{"formula": "Nb₃Te₃Se", "sg": "P6₃/m", "case": "random-alloy phase", "xc": "r²SCAN+rVV10", "ΔEf [eV per atom]": -0.66}
{"formula": "SrGa₂Si₂O₈", "sg": "C2/c", "case": "Al_Si, Wyckoff site 8f, x = 0.14, y = 0.42, z = 0.9, optimal growth conditions for forming this defect", "xc": "r²SCAN with HSE06 band edges", "defect formation energy at the valence band maximum (q = +1) [eV]": 2.50, "defect formation energy at the valence band maximum (q = 0) [eV]": 2.78, "defect formation energy at the valence band maximum (q = -1) [eV]": 4.02}
{"formula": "monazite-type SrSeO₄", "case": "Na_Sr, at the chemical potentials of the host's decomposition phases", "xc": "r²SCAN with HSE06 band edges", "formation energy for EF in the middle of the band gap [eV]": 0.67}
{"formula": "alpha-Al2O3", "sg": "R-3c", "case": "Ge on Al's site next to interstitial H", "xc": "HSE06 hybrid DFT", "binding energy of the complex (isolated defects minus complex) for p-type limit, EF = Ev [eV]": -0.42, "binding energy of the complex (isolated defects minus complex) for EF = Ev + Eg/2 [eV]": -0.42, "binding energy of the complex (isolated defects minus complex) for neutral pair from neutral constituents [eV]": 2.43}
{"formula": "MgSc₅N₆ (1 3 1) surface", "sg": "C2/m", "case": "outermost layer MgSc₅N₆, subsurface MgSc₅N₆", "xc": "r2SCAN meta-GGA", "work function φ [eV]": 4.55}
{"formula": "A-type Y₂O₃ (0001) surface", "case": "outermost layer O, subsurface Y", "xc": "r2SCAN meta-GGA", "surface relaxation Δz of the outer O atoms (relative to the slab center, outward positive) [Å]": 0.03}
{"formula": "Fr₂ZrW₃O₁₂", "sg": "C2", "case": "Oᵢ", "xc": "r²SCAN with HSE06 band edges", "ZPL energy for electron capture by the +1 charge state [eV]": 2.80, "relaxation energy for electron capture in charge state +1 [eV]": 1.39, "average phonon energy for electron capture in charge state +1 [meV]": 72, "lower bound on the Huang–Rhys factor S for electron capture in charge state +1": 19.3, "classical ΔEb for nonradiative electron capture at charge +1 [eV]": 0.36, "photoluminescence peak energy for radiative recombination of a conduction-band electron with the defect in charge state +1 [eV]": 1.42}
{"formula": "Mn2In2O7", "sg": "Fd-3m", "case": "(110) surface, ending in half a plane of MnIn over 2 O", "xc": "r²SCAN+U", "E_surf [J/m^2]": 2.10}
{"formula": "UMn₂Ge₂ (1 0 1) surface", "sg": "I4/mmm", "case": "outermost layer Mn, subsurface Ge and, on the other side, outermost layer U, subsurface Mn", "xc": "r2SCAN meta-GGA", "mean E_surf [J/m^2]": 1.97, "mean direction-averaged surface stress (tensile positive) [N/m]": -0.2}
{"formula": "Ca₂PdO₄", "sg": "Pbam", "case": "Cl_O, at (x, y, z) = (0.21, 0.05, 0), Wyckoff 4g", "xc": "r²SCAN with HSE06 band edges", "ZPL (h⁺ capture at q = 0) [eV]": 1.48, "relaxation energy for hole capture in charge state 0 [eV]": 0.69, "avg. phonon energy (h⁺ capture at q = 0) [meV]": 43, "lower limit of the Huang-Rhys parameter for hole capture at q = 0": 16.1, "classical NMP hole-capture barrier (initial charge state 0) [eV]": 0.23, "peak emission energy Eem for hole capture at charge 0 (if radiative) [eV]": 0.80}
{"formula": "alpha-SnSe", "case": "Seᵢ, growth conditions most conducive to defect formation", "xc": "r²SCAN+rVV10 with HSE06 band edges", "remark": "further charges may be stable", "formation energy for EF in the middle of the band gap [eV]": 1.84}
{"formula": "Na₂PtH₆", "sg": "Fm-3m", "case": "Ag_Na", "xc": "r²SCAN with HSE06 band edges", "ZPL energy for electron capture by the +1 charge state [eV]": 3.37, "relaxation energy for electron capture in charge state +1 [eV]": 2.40, "average phonon energy for electron capture in charge state +1 [meV]": 62, "classical ΔEb for nonradiative electron capture at charge +1 [eV]": 0.10}